Calculated properties

Formula  Space group  System  Method  Remark  Result
Ne–Ru pair (neutral atoms, isolated)  -  lowest electronic state found, head-on collision, vs. center-of-mass energy  scalar-relativistic LDA  not checked against measurements  distance of closest approach at 1000 eV 0.4779 angstrom; distance of closest approach at 3000 eV 0.3129 angstrom
monoclinic HfO2  P21/c  interstitial W, charge -3, spin 1/2, about C1 symmetry, nucleus: Hf with 7 O at 2.10 to 2.27 Å and 1 W at 2.57 Å, 2.57 Å from the atom with the most spin  HSE  hardly checked against measurements for such a metal; this charge is never the stable one; the isotropic part lacks core polarization  hafnium-177 hyperfine interaction tensor eigenvalue closest to zero 33.0 MHz; ¹⁷⁷Hf principal hyperfine coupling constant (middle by magnitude) 39.2 MHz; ¹⁷⁷Hf HFC principal value A_ii (greatest in magnitude) 55.5 MHz
a 5-layer stack of WSe2 in AbA CaC BcB CbC BaB stacking  -  sites lettered from the bottom, anions in capitals  rev-vdW-DF2 with spin-orbit coupling  not checked against measurements  vacuum-aligned CBM at fractional position 0.56 along Γ→K (top-side vacuum reference) -4.127 eV; fraction of the CBM state localized on layer 1 from the bottom 7 %; fraction of the CBM state localized on layer 2 from the bottom 28 %; fraction of the CBM state localized on layer 3 from the bottom 48 %; fraction of the CBM state localized on layer 4 from the bottom 15 %; fraction of the CBM state localized on layer 5 from the bottom 2 %
cobalt disilicide  No. 225  cubic fluorite, constant equitriaxial tension of 2 GPa plus stretching along [100], other σ components relaxed, Δσ and Δε taken from the equitriaxial state  r²SCAN  run without spin, though a magnetic state lies lower at the highest stress; past the first instability in r2SCAN  volume change at 60% tensile strain 30.0 %; volume change at 62.5% tensile strain 31.7 %; volume change at 65% tensile strain 33.4 %
amorphous Al2O3 with 7.2 OH per nm²  -  reaction O-[C4H12NSi]* + MoO2Br2 → O-MoOBr2(O[C4H12NSi])* at a full inhibitor layer of bis(dimethylamino)dimethylsilane (bound by SiMe2(NMe2)2 + H* → SiC4H12N* + C2H7N; 1.8 per nm²), 1.11 nm² cell  rev-vdW-DF2//r2SCAN+rVV10  not checked against measurements; from a constrained structure, not a true saddle; one patch of a glass that a learned potential made; the slab has a lower form  ΔE_TS (vs. separated reactants) 1.27 eV; E_TS − E_IS, with the adsorbed state as initial state (IS) 2.30 eV
amorphous WO3 surface bearing 4.1 OH groups per square nanometer, a model of the native oxide on W metal  -  reaction O-H* + Ru(EtCp)2 → O-Ru(EtCp)* + EtCpH (Ru(EtCp)2 = bis(ethylcyclopentadienyl)ruthenium) at a full inhibitor layer of trimethoxy(propyl)silane (bound by Si(nPr)(OMe)3 + H* → SiC5H13O2* + CH4O; 2.0 per nm²), less one molecule per cell,, supercell area 1.46 nm², p_gas = 10 Pa  transition-state theory on HSE06-D3(BJ)//r2SCAN+rVV10  not checked against measurements; from a constrained structure, not a true saddle; one patch of a glass that a learned potential made; with estimated vibrations  k_B T² d ln k/dT for the reaction from the adsorbed state at 250 °C 1.16 eV; log k (base 10, k in s⁻¹) for the surface reaction from the adsorbed state at 250 °C 2.0; decadic logarithm of the reaction probability per incident molecule at 250 °C -8.0
reaction Al(C2H5)(Cp)* → Al(C2H5)* + (Cp)* on Al-terminated θ-CuAl2(001)  -  -  RPBE//rev-vdW-DF2  a bond is so stretched that an adsorbate may be little more than its pieces; the saddle has no imaginary mode on a rigid slab; the top lies below the separated reactants or products  forward barrier E_a,fwd, referenced to the adsorbed reactant -0.01 eV
hexagonal lanthanum oxide  -  O vacancy (V_O), q = +2, 4-fold coordinated O site, host O–La bond lengths 2.37–2.45 Å  r²SCAN  such values missed their lab check, which had only other elements  initial-state chemical shift of the La 3d binding energy with respect to the defect-free host, averaged over 3 atoms located 2.5 Å from the center of the defect 0.17 eV; La 3d E_B(defective) − E_B(pristine) in the initial-state picture for an atom 2.7 Å from the defect centre 0.02 eV; La 3d E_B(defective) − E_B(pristine) in the initial-state picture for an atom 3.7 Å from the defect centre 0.05 eV
wurtzite BeO  P63mc  Li on Be's site  DD-RSH-CAM  -  shortest Li–O separation, defect charge +1 1.72 angstrom; off-center displacement of Li (charge state +1) 0.18 angstrom; shortest Li–O separation, defect charge 0 1.76 angstrom; off-center displacement of Li (charge state 0) 0.15 angstrom; shortest Li–O separation, defect charge -1 1.81 angstrom; off-center displacement of Li (charge state -1) 0.01 angstrom
exchange reaction NbBr5(g) + SiH2Cl2(g) → NbBr4Cl(g) + SiH2BrCl(g)  -  -  ωB97M-V//ωB97X-D3(BJ)  -  Eckart-barrier tunneling enhancement factor at the highest saddle point at 100 °C 1; Eckart-barrier tunneling enhancement factor at the highest saddle point at 200 °C 1; Eckart-barrier tunneling enhancement factor at the highest saddle point at 300 °C 1; Eckart-barrier tunneling enhancement factor at the highest saddle point at 400 °C 1
freestanding (-101)-oriented monoclinic ZrO2 (P21/c) thin film with a thickness of 8 cation layers  -  1 × 3 O removed and 1 × 2 N added per 35 Å² of each surface  one-shot HSE06 on r2SCAN+rVV10 orbitals and geometries  not checked against measurements  surface energy γ (mean of both faces, relative to the crystal and free NH3 and H2O at 0 K) 3.16 J/m2; energy measured from bulk monoclinic (P21/c) and reservoirs of free NH3 and H2O at 0 K 872.3 meV per cation; net energy cost per swap of 3 O in the bare film for 2 N, supplied by NH3 with loss of H2O (negative if downhill) 3.959 eV; ionisation energy minus that of the adsorbate-free film (taken from the bulk valence band edge, mean of both sides) 0.24 eV
N2 surface species on an MoSi2(112) slab (tetragonal, Si-terminated)  -  -  rev-vdW-DF2  this method missed its lab check  adsorption energy E_ads (negative = bound) -0.12 eV; formation energy with NH3(g) and H2(g) as reference states 1.56 eV
the reaction Rh(acac)(CO)2* → Rh(acac)(CO)* + CO* on Rh(111)  -  acac: acetylacetonate  rev-vdW-DF2  this method puts whole depositions too far uphill  reaction energy at infinite separation of the adsorbed species -0.12 eV
the gas-phase dissociation TiF4(NMe3)⁺ (in loosely held pieces) → TiF4 + NMe3⁺  -  -  ωB97M-V//ωB97X-D3(BJ)  not checked against measurements  dissociation energy D_0 0.16 eV
gas-phase dissociation Et2O → CH3CH2OCH2 + CH3  -  parent molecule: diethyl ether  B2GP-PLYP-D3(BJ)//ωB97X-D3(BJ)  not checked against measurements  ΔE_diss(0 K) 3.57 eV
the hcp Ru(0001) / C11b WSi2(110) junction  -  listed from the bottom up, matched at 3:1 surface cells, strained by up to 2%, close-packed rows parallel  r2SCAN + Landauer transport  this method missed its lab check on sharp joins of pure metals; an idealized interface; sensitive to the cell, as the crystal has few channels  Sharvin-corrected specific resistance 13.3 fΩ m²; mean electron reflectance for upward incidence from the lower Ru 96.7 %; mean backscattering probability for electrons from the upper WSi2 56.6 %; Landauer conductance divided by cross-sectional area 0.05767 ×10¹⁵ S/m²